Computed values

crystal	symmetry	case	method	remark	result
amorphous In-Ga-Zn-O (In:Ga:Zn = 1:1:4)	-	Zn atom (bonded to 4 O; 3.27 Å from the defect) at an O vacancy holding one H (charge +1; as H on metal; the missing O was bonded to 1 Ga and 2 Zn; nearest metals Zn at 1.9 Å, Ga at 1.9 Å, Zn at 2.3 Å, Zn at 3.5 Å and In at 3.6 Å)	r2SCAN	not checked against measurements; a learned potential made the glass; without the cell's charged background, about 0.2 eV higher per unit of positive charge; with the core hole its sign may differ	Zn 1s XPS binding energy shift (initial-state approximation) referenced to the mean of all Zn sites in the defect-free film -0.18 eV; initial-state Zn 1s core-level shift (CLS) from the same atom's binding energy in the pristine structure -0.03 eV
substrate-free HfO2 film 8 cation layers thick, cut parallel to the (011) plane of the monoclinic P21/c crystal	-	37 Å² surface cell, 1 NH3 added to each of the top and bottom faces	r2SCAN+rVV10	the same calculation in HSE06 missed its lab check; sensitive to the arrangement of H; the k-mesh can miss a band edge	E_vac − E_VBM(bulk) averaged over both surfaces 6.16 eV
rhombohedral ZnInGaO4	R3m	phosphorus substitutional on gallium (PGa), growth conditions chosen to minimise the dopant's formation energy, chemical potentials of -1.35 eV (P) and -0.8 eV (Ga) referenced to the elements	r2SCAN with HSE06 band edges	not checked against measurements	E_f(q = +2, E_F = E_VBM) -3.10 eV; formation energy (E_F = E_g/2) -0.07 eV
a shorted capacitor of polar (Pca21) HfO2 (001) between IrAl(110) electrodes	-	8 cation planes thick, CsCl-type IrAl strained to fit the film, abrupt single-domain model, polarization counted from cubic fluorite, at the interface that the polarization points away from	r2SCAN+rVV10	not checked against measurements	number of contacts per unit area between film Hf and electrode Al atoms 11.5 per nm²; shortest contact distance between film Hf and electrode Al atoms 2.92 angstrom; mean separation of film Hf and electrode Al atoms in contact across the interface 3.19 angstrom; number of contacts per unit area between film Hf and electrode Ir atoms 12.7 per nm²; shortest contact distance between film Hf and electrode Ir atoms 2.97 angstrom; mean separation of film Hf and electrode Ir atoms in contact across the interface 3.30 angstrom
reaction Mo(C6H6)2* + O* → Mo(cyclo[CCHCHCHCHCH])(C6H6)* + OH* on Mo(110) precovered with 4.6 O per nm²	-	A = 1.75 nm²	RPBE//rev-vdW-DF2	the clean surface's cell may differ in width	transition-state energy relative to that on the clean surface, both referenced to the gas phase 0.58 eV
the aqueous conversion of [MoO2(C3H2O4)(OH)(H2O)]⁻ (distorted octahedral, singlet, ligand bound by 2 carboxyl O) to [MoO3(C3H3O4)]⁻ (tetrahedral, singlet, ligand bound by 1 carboxyl O, protonated at carboxyl O)	-	balanced by liquid water; ligand, in any protonation state: malonate	LC-ωPBE-D3(BJ)/SMD//B3LYP-D4 with no outer waters	not checked against measurements	standard Gibbs free energy change at 25 °C 4.2 kJ/mol
bare Co(0001) slab	-	surface Co atom (bonded to H and 9 Co, and to Si of the adsorbate; 0.1 Å above the adsorbate-free surface's top heavy atom; one of 3 alike) beside reacted SiH3(NiPr2) (split into C6H15NSi (on Co) and 2 × H (on Co)), adsorbate coverage of 1.19 per nm²	r2SCAN ΔSCF on r2SCAN+rVV10 geometries	its lab check passed, but had no case like this; other products may be lower; about the mean of a spin-split line	ΔBE(Co 2p3/2) vs. the substrate peak -0.04 eV; initial-state Co 2p3/2 chemical shift referenced to the substrate signal -0.15 eV; core-hole screening contribution to the Co 2p3/2 BE shift relative to the substrate signal 0.11 eV
polar orthorhombic (space group No. 29, Pca2_1) ZrO2 containing Nb on 12.5% of cation sites and compensating cation-site vacancies on 3.12% of cation sites	-	stress-free, one Zr27Nb4O64 SQS, monodomain, 1 = long axis, 3 = polarization direction with fluorite as the nonpolar reference	r2SCAN+rVV10	not checked against measurements	piezoelectric modulus d33 -4.2 pm/V; piezoelectric modulus d31 -6.9 pm/V; piezoelectric modulus d32 -5.5 pm/V; piezoelectric modulus d15 -4.7 pm/V; piezoelectric modulus d24 6.1 pm/V; piezoelectric strain coefficient d33,f of a laterally clamped film, along c -7.29 pm/V
Ti atom dissolved interstitially in amorphous Ta4N5	-	inserted into the largest voids, then relaxed, average over sites	RPBE on r2SCAN geometries	not checked against measurements; a learned potential made the glass	insertion energy relative to bulk Ti -1.36 eV
isolated neutral Ge–Pb diatomic system	-	lowest state identified, spin-unrestricted SCF	scalar-relativistic r2SCAN	-	number of spin-up minus spin-down electrons with the atoms 1 Å apart 0.00; number of spin-up minus spin-down electrons with the atoms 1.1 Å apart 0.00; number of spin-up minus spin-down electrons with the atoms 1.2 Å apart 0.00; number of spin-up minus spin-down electrons with the atoms 1.3 Å apart 0.00; number of spin-up minus spin-down electrons with the atoms 1.4 Å apart 0.00; number of spin-up minus spin-down electrons with the atoms 1.5 Å apart 0.00
clean (0001) surface of Ru	-	reaction OMe* + H* → MeOH (ligand's removal by adsorbed hydrogen; following MeOH → OMe* + H*), surface supercell of 1.01 nm²	r2SCAN+rVV10	-	R(H-O) in the transition-state geometry, new bond 1.43 angstrom; length of the shortest of 3 scissile H–Ru bonds in the TS geometry 3.57 angstrom; TS bond length r(H–Ru), longest of 3 bonds broken in the reaction 5.63 angstrom; length of the shortest of 3 scissile O–Ru bonds in the TS geometry 2.08 angstrom; TS bond length r(O–Ru), longest of 3 bonds broken in the reaction 3.69 angstrom; lower limit of the transition-state imaginary frequency 1209 cm^-1
Σ5 (310)[001] symmetric tilt grain boundary in CsCl-type IrAl	-	-	PBEsol	not checked against measurements	grain-boundary energy, γ_GB 1.344 J/m2